Si in Fd-3m, Ga_i at the core of the undissociated screw dislocation, Burgers vector 1/2⟨110⟩, line along ⟨110⟩, core structure: glide set, reconstructed with a double period, one defect per 15.4 Å of line; HSE06 on r2SCAN geometries (remark: the same calculation in r2SCAN missed its lab check); defect–dislocation binding energy at midgap E$_{F}$, q = 0 at the core and q = +1 in the bulk, positive for attraction 1.46 eV; dislocation binding energy of the defect with charge +1, positive if attractive 1.37 eV
Sc-Al compound ScAl in Pm-3m, vanadium diffusing by the vacancy mechanism, on Sc's site, paired with a vacancy of Sc; r2SCAN (remark: not checked against measurements; the whole cell distorts, so it may depend on the cell's size; an upper bound; activation energies built on it missed their lab check); migration barrier in all three dimensions 1.54 eV; highest transition-state energy among the impurity hops, referenced to the ground-state impurity–vacancy complex 1.46 eV
MeCpRh(CHD)/O$_{3}$ thermal ALD of Rh on Rh(211), doses: 10 Pa for 2 s then 100 Pa for 10 s, with 5 s purges, chd: 1,3-cyclohexadiene; a mean-field microkinetic model on RPBE//rev-vdW-DF2 (worse than guessing on published processes) (remark: this model missed its lab check; every site acts as a step edge in the model; the precursor already loosens a ligand as it lands; the model has no sink for the precursor's carbon, so any that stays limits growth; crowding rests on a rough rule; saturation is unsure, as dense layers rebuild the surface; no growth of Rh, with solid RhO2 favoured; that may be false, as this functional puts deposition too far uphill; not yet steady); net growth per cycle (GPC) of Rh at 100 °C 0.016 atoms/nm²
activated complex through which SiH$_{2}$I$_{2}$ and BCl$_{3}$ exchange ligands in the gas phase to form SiHClI$_{2}$ and BHCl$_{2}$, singlet path; ωB97X-D3(BJ); magnitude of the imaginary wavenumber 163 cm-1; bond length d_Si–B of the additional bond between the two reacting species 2.52 Å; Mayer bond order of the additional Si–B bond between the two reactants 0.12; Hirshfeld charge of the first reactant fragment 0.13 e